r2SCAN on HSE06 geometries run on β-Si3N4 (P63/m), interstitial O next to interstitial O, charge -1, spin 1/2, about C1 symmetry, nucleus: N with 3 Si at 1.68 to 1.73 Å, 2.39 Å from the atom with the most spin finished: C_Q(¹⁴N) = -1.76 MHz, net spin within the atom's Voronoi cell = 0.070 electrons
r2SCAN on HSE06 geometries run on h-BN (P63/mmc), C on N's site, at the measured lattice, charge 0, spin 1/2, about D3h symmetry, nucleus: N with 3 B at 1.44 to 1.45 Å, 4.35 Å from the atom with the most spin, mean of 3 alike finished: C_Q(¹⁴N) = 0.06 MHz, net spin within the atom's Voronoi cell = 0.009 electrons
PBEsol on HSE06 geometries run on wurtzite aluminum nitride, N_i center, charge +2, spin 1/2, about C1 symmetry, nucleus: N with 4 Al at 1.82 to 1.91 Å, 2.84 Å from the atom with the most spin (remark: the sign means little, as η is near 1) finished: C_Q(¹⁴N) = 0.32 MHz
r2SCAN on HSE06 geometries run on alpha-gallium(III) nitride, Fe_Ga-H_i, charge +1, spin 5/2, about C3v symmetry, nucleus: N with 1 H at 1.01 Å and 3 Ga at 1.95 Å, 3.06 Å from the atom with the most spin finished: C_Q(¹⁴N) = 1.74 MHz, net spin within the atom's Voronoi cell = 0.025 electrons
r2SCAN on HSE06 geometries run on disilicon dinitride oxide (#36), Al_Si center, charge 0, spin 1/2, about C1 symmetry, nucleus: N with 2 Si at 1.68 to 1.70 Å and 1 Al at 1.81 Å, 2.89 Å from the atom with the most spin finished: C_Q(¹⁴N) = -1.08 MHz, net spin within the atom's Voronoi cell = 0.084 electrons
r2SCAN on HSE06 geometries run on monoclinic hafnia, H_i-N_i, charge +1, spin 1/2, about C1 symmetry, nucleus: N with 1 H at 1.05 Å, 1 O at 1.35 Å and 4 Hf at 2.18 to 2.83 Å, part of the defect and with the most spin (remark: this charge is never the stable one; the sign means little, as η is near 1) finished: C_Q(¹⁴N) = -4.70 MHz
DD-PBE0 on HSE06 geometries run on β-Ga2O3 (C2/m), C on O's site next to N on O's site, charge 0, spin 1/2, on the O site with 3 Ga at a mean 1.87 Å and the O site with 3 Ga at a mean 1.87 Å, about Cs symmetry, nucleus: N with 1 C at 1.43 Å and 3 Ga at 1.97 to 2.06 Å, part of the defect, 1.43 Å from the atom with the most spin (remark: this charge is never the stable one; the sign means little, as η is near 1) finished: C_Q(¹⁴N) = -1.90 MHz
r2SCAN on HSE06 geometries run on 4H-SiC (P63mc), interstitial H next to interstitial N, 4H polytype, charge +1, spin 1/2, about Cs symmetry, nucleus: N with 1 C at 1.35 Å and 2 Si at 1.75 to 1.77 Å, part of the defect and with the most spin finished: C_Q(¹⁴N) = -1.19 MHz, net spin within the atom's Voronoi cell = 0.432 electrons